Calculations on the (111) face of face-centered cubic Pd (13.4 Å film) with r2SCAN+rVV10 (remark: doubtful: it includes the strain energy of another functional's geometry) yield a surface energy γ of 1.9 J/m2. In the lab, Pd (fcc, Fm-3m) shows a mean surface energy of 2.1 J/m².